[r2SCAN] Sc3ZrO [Pm-3m], neutral Sc-on-Zr antisite, 35-atom cell: density of states within about 0.4 eV of the Fermi level = 1.242 states/eV per atom